Computed values

According to r²SCAN+rVV10, the reaction Si-O + HBr → Si-Br + H-O of one molecule with one Si-O bond in Si2N2O glass (at one 1.63 Å bond picked for a low transition state and for a low product, with the attacked Si bonded to 3 O and 1 N, and the leaving O to 2 Si at an angle of 120° to the bond, before the molecule comes) (remark: a learned potential made the glass) has a Bader effective charge of the Si being attacked of 3.19 e and an atoms-in-molecules (AIM) net charge of the leaving oxygen of -1.62 e.

At the r²SCAN+rVV10 level, the reaction Si-O + HF → Si-F + H-O of one molecule with one Si-O bond in borosilicate glass with four B to 15 Si (modelled as Si30B8O72) (at one 1.63 Å bond picked for a low product, with the attacked Si bonded to 4 O, and the leaving O to 1 B and 1 Si at an angle of 137° to the bond, in the product) (remark: the glass is a bond-switching model) shows a Bader effective charge of the Si being attacked of 3.28 e, an atoms-in-molecules (AIM) net charge of the leaving oxygen of -1.44 e, a net atomic charge of the molecule's F from Bader analysis of -0.85 e and a Bader charge on the transferred H atom of 0.66 e.